Calculated properties

clean Ti-terminated TiN(111) surface with an adsorbed Ir_5 cluster, most stable configuration found, no reaction with the surface / RPBE (remark: the same calculation in r2SCAN+rVV10 missed its lab check; a larger cell may hold a lower, longer shape; the program warned about an electronic state; the slab's magnetism may be an artefact) / detachment energy of one atom to an isolated adatom: 0.03 eV
Ag_6/α-cristobalite SiO2(101), F coverage 4.9 per nm², most stable configuration found, no reaction with the surface / PBEsol (remark: the same calculation in r2SCAN+rVV10 missed its lab check; the program warned about an electronic state; a cluster changed between flat and heaped in this method) / detachment energy of one atom to an isolated adatom: 2.52 eV
Co_4 cluster on the clean RuO2(110) surface, most stable configuration found, no reaction with the surface / PBEsol (remark: the same calculation in r2SCAN+rVV10 missed its lab check; rests on an intact structure that is metastable against reacting with the surface; the slab's magnetism may be an artefact) / detachment energy of one atom to an isolated adatom: 1.08 eV / fragmentation energy into adsorbed clusters of 2 and 2 atoms: 1.82 eV
3-atom rhodium nucleus on the surface of monolayer MoTe2, most stable configuration found, no reaction with the surface / r2SCAN+rVV10 (remark: this method missed its lab check; an atom lies within the surface; rests on an intact structure that is metastable against reacting with the surface) / detachment energy of one atom to an isolated adatom: -0.33 eV
copper cluster (6 atoms) on α-phase Al2O3(0001) (fluorinated, 15.3 μ-F per nm²), most stable configuration found, no reaction with the surface / r2SCAN+rVV10 (remark: this method missed its lab check; the program warned about an electronic state) / detachment energy of one atom to an isolated adatom: 3.00 eV
a 4-atom Sn cluster on bare tetragonal W2N(001), of the β-Mo2N type, lowest form found, unreacted with the surface / RPBE (remark: the same calculation in r2SCAN+rVV10 missed its lab check; the program warned about an electronic state; the surface is metastable, as it has a lower form) / detachment energy of one atom to an isolated adatom: -0.17 eV
Pd cluster with 6 atoms on Cu(100), most stable configuration found, no reaction with the surface / RPBE (remark: the same calculation in r2SCAN+rVV10 missed its lab check; a larger cell may hold a lower, longer shape; rests on an intact structure that is metastable against reacting with the surface) / detachment energy of one atom to an isolated adatom: 0.35 eV
Ag_5 cluster on the clean InP(110) surface, most stable configuration found, no reaction with the surface / PBEsol (remark: the same calculation in r2SCAN+rVV10 missed its lab check; an atom lies within the surface; may include a change of the surface itself; rests on an intact structure that is metastable against reacting with the surface; the flat form isn't level) / detachment energy of one atom to an isolated adatom: 0.01 eV
Au cluster with 5 atoms on W(110), most stable configuration found, no reaction with the surface / PBEsol (remark: the same calculation in r2SCAN+rVV10 missed its lab check; a larger cell may hold a lower, longer shape) / detachment energy of one atom to an isolated adatom: 0.20 eV
a 6-atom Cu cluster on Ti(0001), lowest form found, unreacted with the surface / RPBE (remark: the same calculation in r2SCAN+rVV10 missed its lab check; a larger cell may hold a lower, longer shape; the slab's magnetism may be an artefact) / detachment energy of one atom to an isolated adatom: 0.28 eV
3-atom W cluster on the bare, p(2×2)-reconstructed Si(100) surface with buckled dimers, most stable configuration found, no reaction with the surface / r2SCAN+rVV10 (remark: this method missed its lab check; may include a change of the surface itself; an atom lies within the surface; rests on an intact structure that is metastable against reacting with the surface) / detachment energy of one atom to an isolated adatom: 0.65 eV
a 6-atom Ni cluster on bare monoclinic HfO2(-111), lowest form found, unreacted with the surface / r2SCAN+rVV10 (remark: this method missed its lab check; rests on an intact structure that is metastable against reacting with the surface; the program warned about an electronic state) / detachment energy of one atom to an isolated adatom: 1.54 eV